Task: estimate the transition-state theory on ωB97M-V//r²SCAN+rVV10 result for the reaction O-H* + HfCp(NMe2)3 → O-Hf(C5H5)(NMe2)2* + HNMe2 (HfCp(NMe2)3 = (cyclopentadienyl)tris(dimethylamido)hafnium) at a full inhibitor layer of butylamine (bound by BuNH2 + OH* → C4H10N* + H2O; 4.2 per nm²) on amorphous HfO2 with 6.7 OH per 100 Å² of surface (1.19 nm² cell, gas at 10 Pa) (remark: not checked against measurements; a higher saddle may lie on the way; from a constrained structure, not a true saddle; one patch of a glass that a learned potential made; the true top may be higher; with estimated vibrations).
Answer: log10 of the forward rate constant from the adsorbed state (s⁻¹) at 250 °C -20.9

Q: What does transition-state theory on optB88-vdW//r²SCAN+rVV10 give for the reaction [C5H13O2Si]* + HfCl4 → Cl* + [C5H13O2Si]HfCl3* at a full inhibitor layer of trimethoxy(propyl)silane (bound by Si(nPr)(OMe)3 + H* → SiC5H13O2* + CH4O; 2.3 per nm²) on hydroxylated m-ZrO2(-111) with 4.5 bridging OH/nm² (1.33 nm² cell, gas at 10 Pa) (remark: not checked against measurements; from a constrained structure, not a true saddle; the constraint may raise the top; with estimated vibrations)?
A: The log10 of the forward rate constant from the adsorbed state (s⁻¹) at 250 °C is 0.0.

Q: What does transition-state theory on HSE06-D3(BJ)//r²SCAN+rVV10 give for the reaction Ru(tmm)(CO)3 → Ru(tmm)(CO)2* + CO (Ru(tmm)(CO)3 = tricarbonyl(trimethylenemethane)ruthenium) at a full inhibitor layer of acetic acid (bound by AcOH + OH* → C2H3O2* + H2O; 3.4 per nm²), less one molecule per cell, on amorphous SiO2 with 4.1 OH per nm² (1.45 nm² cell, gas at 10 Pa) (remark: not checked against measurements; one patch of a glass that a learned potential made; the slab has a lower form; with estimated vibrations)?
A: The log10 of the forward rate constant from the adsorbed state (s⁻¹) at 250 °C is -5.1.

Q: What does transition-state theory on optB88-vdW//r²SCAN+rVV10 give for the reaction [C2H3O2]* + Ti(NMe2)4 → NMe2* + [C2H3O2]Ti(NMe2)3 (Ti(NMe2)4 = tetrakis(dimethylamido)titanium) at a full inhibitor layer of acetic acid (bound by AcOH + NH2* → C2H3O2* + NH3; 4.3 per nm²), less one molecule per cell, on amorphous Si3N4 with 4.3 NH2 and 4.3 NH per nm² (1.16 nm² cell, gas at 10 Pa) (remark: not checked against measurements; its edge-sharing tetrahedra may be unusually reactive; one patch of a glass that a learned potential made; the slab has a lower form; with estimated vibrations)?
A: The log10 of the forward rate constant from the adsorbed state (s⁻¹) at 250 °C is -15.9.

Q: What does transition-state theory on rev-vdW-DF2//r²SCAN+rVV10 give for the reaction HfCp(NMe2)3 → Hf(C5H5)(NMe2)2* + NMe2* (HfCp(NMe2)3 = (cyclopentadienyl)tris(dimethylamido)hafnium) at a full inhibitor layer of trimethoxy(propyl)silane (bound by Si(nPr)(OMe)3 → SiC6H15O3* + ½ H2; 1.9 per nm²) on bare ruthenium(0001) (1.57 nm² cell, gas at 10 Pa) (remark: not checked against measurements; the inhibitors move aside, over an unknown barrier; with estimated vibrations)?
A: The log10 of the forward rate constant from the adsorbed state (s⁻¹) at 250 °C is -18.2.

Q: What does transition-state theory on optB88-vdW//r²SCAN+rVV10 give for the reaction Ru(tmm)(CO)3 → Ru(tmm)(CO)2* + CO (Ru(tmm)(CO)3 = tricarbonyl(trimethylenemethane)ruthenium) at a full inhibitor layer of acetylacetone (enol) (bound by Hacac + OH* → C5H7O2* + H2O; 3.6 per nm²) on amorphous Al2O3 with 7.2 OH per 100 Å² of surface (1.11 nm² cell, gas at 10 Pa) (remark: not checked against measurements; a higher saddle may lie on the way; a surface atom is drawn up, over an unknown barrier; an unconfirmed saddle; one patch of a glass that a learned potential made; the slab has a lower form; with estimated vibrations)?
A: The log10 of the forward rate constant from the adsorbed state (s⁻¹) at 250 °C is -11.1.

Task: estimate the transition-state theory on optB88-vdW//r²SCAN+rVV10 result for the reaction Mo(C6H6)2 → Mo(C6H6)* + C6H6* at a full inhibitor layer of acetylacetone (enol) (bound by Hacac → C5H7O2* + ½ H2; 2.7 per nm²) on bare W(110) (1.48 nm² cell, gas at 10 Pa) (remark: not checked against measurements; a structure isn't fully relaxed; from a constrained structure, not a true saddle; the inhibitors move aside, over an unknown barrier; with estimated vibrations).
Answer: log10 of the forward rate constant from the adsorbed state (s⁻¹) at 250 °C -46.0

Task: estimate the transition-state theory on HSE06-D3(BJ)//r²SCAN+rVV10 result for the reaction GeCl4 → GeCl3* + Cl* on Si(100) (2×1) reconstructed surface with every dimer atom capped by one H (1.18 nm² cell, gas at 10 Pa) (remark: r2SCAN+rVV10 missed its lab check on sticking probabilities; with estimated vibrations).
Answer: log10 of the forward rate constant from the adsorbed state (s⁻¹) at 250 °C -10.7

Q: What does transition-state theory on optB88-vdW//r²SCAN+rVV10 give for the reaction [C4H7O]* + Mo(PhEt)2 → [C4H7O]Mo(PhEt)* + PhEt (Mo(PhEt)2 = bis(ethylbenzene)molybdenum) at a full inhibitor layer of butanal (bound by butanal → C4H7O* + ½ H2; 5.9 per nm²) on bare Mo(110) (1.54 nm² cell, gas at 10 Pa) (remark: not checked against measurements; a higher saddle may lie on the way; from a constrained structure, not a true saddle; the true top may be higher; with estimated vibrations)?
A: The log10 of the forward rate constant from the adsorbed state (s⁻¹) at 250 °C is -15.5.

Q: What does transition-state theory on optB88-vdW//r²SCAN+rVV10 give for the reaction Hf(OtBu)4 → Hf(OtBu)3* + OtBu* (Hf(OtBu)4 = tetrakis(tert-butoxo)hafnium) at a full inhibitor layer of pyridine (bound by pyridine → C5H4N* + ½ H2; 4.7 per nm²), less one molecule per cell, on bare Cu(111) (1.48 nm² cell, gas at 10 Pa) (remark: not checked against measurements; a surface atom is drawn up, over an unknown barrier; from a constrained structure, not a true saddle; with estimated vibrations)?
A: The log10 of the forward rate constant from the adsorbed state (s⁻¹) at 250 °C is -20.4.

Q: What does transition-state theory on rev-vdW-DF2//r²SCAN+rVV10 give for the reaction [C6H6N]* + Zr(NMe2)4 → NMe2* + [C6H6N]Zr(NMe2)3 (Zr(NMe2)4 = tetrakis(dimethylamido)zirconium) at a full inhibitor layer of aniline (bound by aniline → C6H6N* + ½ H2; 4.5 per nm²) on TiN (100), bare (1.78 nm² cell, gas at 10 Pa) (remark: not checked against measurements; from a constrained structure, not a true saddle; its electronic state is in doubt; with estimated vibrations)?
A: The log10 of the forward rate constant from the adsorbed state (s⁻¹) at 250 °C is -34.3.